Calculated properties

| Crystal | Space group | Case | Functional | Remark | Result |
|---|---|---|---|---|---|
| GaAs | F-43m, #216 | substitutional Zn on the Ga site at the Ga core of the undissociated 60° dislocation, Burgers vector 1/2⟨110⟩, line along ⟨110⟩, glide plane (111), core structure: glide set, with a 5/7 ring and a single period, one defect per 16.0 Å of line | HSE06 on r2SCAN geometries | the same calculation in r2SCAN missed its lab check in Si; includes the potential of a charged line, which depends on the cell | segregation energy to the dislocation for charge state -1, sign chosen so that positive means attraction 0.37 eV |
| AlAs | F-43m, #216 | Si_Al at the Al core of the 30° Shockley partial dislocation, Burgers vector 1/6⟨112⟩, line along ⟨110⟩, glide plane (111), core structure: glide set, with its core atoms paired along the line, one defect per 16.1 Å of line | HSE06 on r2SCAN geometries | the same calculation in r2SCAN missed its lab check in Si; includes the potential of a charged line, which depends on the cell | segregation energy to the dislocation with E_F at VBM + 0.86 eV, sign chosen so that positive means attraction 1.07 eV; segregation energy to the dislocation with E_F at VBM + 1.83 eV, sign chosen so that positive means attraction 1.07 eV |